Computed values

Task: estimate the optB88-vdW result for MgZrCu4 in F-43m.
Answer: density of states within about 0.4 eV of the Fermi level 0.493 states/eV per atom

Task: estimate the optPBE-vdW result for a neutral Ba vacancy in Ba2IrCuO6 in I4/m (30-atom cell) (remark: not the ground state; doubtful: the run may have ended in a false, metastable or unconverged electronic or spin state).
Answer: density of states within about 0.4 eV of the Fermi level 0.784 states/eV per atom, spin polarisation near the Fermi level 7.77 %, net spin moment of the cell 2.095 μB and largest spin moment on one atom 0.428 μB

Task: estimate the rev-vdW-DF2 result for a neutral Cu vacancy (next to 6 Au, 4 Cu and 2 Pt) in PtAu2Cu3 in C2/m (36-atom cell).
Answer: density of states within about 0.4 eV of the Fermi level 0.335 states/eV per atom

Q: What does r2SCAN meta-GGA give for the neutral V_Pd defect (site 1 of 5) in CuPd12Sb3 in P4/mmm (periodic cell with 32 atoms)?
A: The density of states within about 0.4 eV of the Fermi level is 0.420 states/eV per atom.